Calculations on Ca₂CdAg (P4/mmm, no. 123) with LDA (remark: doubtful: it includes the strain energy of another functional's geometry) yield a mixing energy relative to CaAg and CaCd in the Pm3̄m structure of 19.13 meV/atom.